Calculated properties

Sc2SeSCl2 in Pmm2 by LDA => alloy formation enthalpy from the Pmmn parent compounds ScSCl and ScSeCl 9.166 meV atom⁻¹, maximum phonon frequency at Γ (simulation cell) 342.7 cm^-1